compound & space group & functional & heat of formation [eV/atom] \\
\hline
VSn$_{2}$ & Fddd & DFT (PBEsol) & -0.14 \\
WVCN & I$\bar{4}$m2 & DFT (PBEsol) & -0.41 \\